[rVV10] Cr₂Ni₂AgAu₃ (space group Fmmm): density of states within about 0.2 eV of the Fermi level = 0.731 states/eV per atom, spin polarisation near the Fermi level = 74.08 %, largest spin moment on one atom = 3.453 μB
[N12] TiSn₃SSe₇ (space group P3m1) (remark: doubtful: it includes the strain energy of another functional's geometry): formation energy = -0.48 eV per atom
[GAM] FeIr4In3 (space group P4/mmm) (remark: doubtful: it relaxed to a cell whose proportions differ from the given one's by over 8%): volume = 16.5 Å³ per atom
[GGA-PBEsol] Hf₂GeSiO₈ (space group I4̄): formation energy = -3.00 eV per atom
[optB88-vdW] TaNb₅N₆ (space group Amm2): density of states within about 0.4 eV of the Fermi level = 0.149 states/eV per atom
[r2SCAN meta-GGA] CoN₂ (space group Pnnm): density of states within about 0.4 eV of the Fermi level = 0.276 states/eV per atom, spin polarisation near the Fermi level = -7.36 %, largest spin moment on one atom = 0.565 μB
[r²SCAN+D3(BJ)] C₁₀H₄Br₄N₂ (space group Cc), pressure: 2 GPa: calculated band gap = 3.26 eV
[GGA-PBEsol] NiPdAuZn₃ (space group I4/mmm), -1.5% biaxial strain parallel to (110): density of states within about 0.4 eV of the Fermi level = 0.321 states/eV per atom, energy relative to the unstrained cell = 3.019 meV/atom, mean in-plane stress, positive in tension = -2.563 GPa
[PBE0] NaTaI₆ (space group C2/m): calculated smallest direct gap = 2.537 eV
[r²SCAN+SOC] LuOH (space group R3̄m): electron effective mass = 0.72 electron masses
[HSE06 hybrid DFT] Mg₂Pb₂P₃As (space group C2), at the lattice parameters of Mg₂Sn₂P₃As: elastic Debye temperature = 245.9 K
[BEEF-vdW] GaAlPAs (space group P3m1), +1.5% biaxial strain parallel to (0001): hole mass (harmonic mean over directions) = 0.173 m_e, energy relative to the unstrained cell = 4.997 meV/atom, mean in-plane stress, positive in tension = 2.417 GPa
[rev-vdW-DF2] TiMo₃SSe₇ (space group Cm), pressure: 4 GPa: volume = 19.0 Å³ per atom
[PBEsol+DMFT] Mo₂WVSe₅Te₃ (space group Pm): largest lasting moment of a d shell in the paramagnet = 0.413 μB, largest instantaneous moment of a d shell = 1.887 μB, mass enhancement of the quasiparticles = 1.242
[r2SCAN meta-GGA] TiRuAl5 (space group P4/mmm), -3% biaxial strain in the (001) plane, other dimensions held: mean distance to the nearest neighbour = 2.528 Å, shortest distance from Ru to its first shell of neighbours = 2.432 Å, longest distance from Ru to its first shell of neighbours = 2.432 Å
[HSE06 hybrid DFT] SrCdSCl2 (space group P2/m): calculated smallest direct gap = 2.913 eV, hole mass (harmonic mean over directions) = 0.815 m_e
[HSE06 hybrid DFT] C₁₄H₂₆NiO₆ (space group P1̄) (remark: doubtful: it includes the strain energy of another functional's geometry): formation energy = -0.42 eV per atom
[HSEsol] Y4InS3 (space group I4/mmm): volume = 22.6 Å³ per atom
[rev-vdW-DF2] ICl₃ (space group P1̄): calculated band gap = 1.37 eV
[GGA-PBEsol] La₂O₃ (space group Pnma), -0.5% biaxial strain parallel to (100): calculated smallest direct gap = 2.636 eV; vs experimental value: La2O3 (C-form, Ia-3): optical gap = 5.6 eV (film, onset of strong absorption, UV absorption edge)
[GGA-PBEsol] In2AlP2As (space group P3m1), -1.6% biaxial strain in the (0001) plane: volume = 24.0 Å³ per atom
[rVV10] HfReSe₃Te (space group P3m1): volume = 25.0 Å³ per atom
[MACE-MPA-0 (machine-learned potential)] YInOSe₂ (space group P4/nmm): bulk modulus = 67 GPa
[SevenNet-l3i5+D3(BJ) (machine-learned potential)] Sn₂SiGeO₈ (space group I4̄m2): shear modulus (Hill average) = 83.56 GPa, Young's modulus (Hill average) = 218.8 GPa, elastic constant C11 = 336.0 GPa, elastic constant C12 = 70.85 GPa, elastic constant C13 = 130.3 GPa, elastic constant C33 = 407.4 GPa